First-principles data

Hf2ZrTi2N5 [C2/m], neutral N vacancy (next to 3 Hf, 2 Ti and 1 Zr), 30-atom cell by RPBE → density of states within about 0.4 eV of the Fermi level 0.414 states/eV per atom
Zr₄C₃N [#166], oxygen at the nitrogen position, 1/4 substitution by MACE-MPA-0 (machine-learned potential) → substitution energy -1.79 eV
fluorite-type strontium chloride (110) surface [#225], d_slab = 17.1 Å by DFT (r2SCAN) → surface energy 0.33 J/m²
TiIrO₄ (010) surface [#65], d_slab = 6.5 Å by MACE-MPA-0 (machine-learned potential) → surface energy 0.57 J/m²
In₂GaAs₂Sb [#156], neutral indium vacancy (next to 4 As), vs. pure elements, 24 atoms/cell by DFT (PBE) → formation energy 2.76 eV
CoNiSi₄ [#166], neutral antisite cobalt on the nickel sublattice, vs. pure elements, 24 atoms/cell by SevenNet-0 (machine-learned potential) → formation energy -0.30 eV
HfGeSi4N8 [I-4] by DFT (LDA) (remark: doubtful: it includes the strain energy of another functional's geometry) → energy of mixing from GeSi2N4 and HfSi2N4 in the I-42d structure 73.00 meV/atom
ScNi2 [Fd-3m] by DFT (r2SCAN) → density of states within about 0.4 eV of the Fermi level 0.767 states/eV per atom
Pt₂GeSi, (100)-oriented slab, thickness ≈ 7 Å, indices referred to the ordered cell, Sn substituted for the outermost Ge by DFT (LDA) → density of states within about 0.2 eV of the Fermi level 0.399 states/eV per atom
FeB-type TiSi [Pnma], (010) surface, 10.9 Å film by DFT (PBEsol) → work function 4.00 eV
AgCu₃O₂ (110) surface [#64], d_slab = 4.4 Å by DFT (PBEsol) (remark: doubtful: the cells may differ in a second way, such as a distortion that only some of them made, so their differences needn't come from the stated change) → surface energy 0.64 J/m²
Pb₅Se₃Te₂ (100) surface [#12], d_slab = 12.9 Å by PW91 → electron affinity 4.09 eV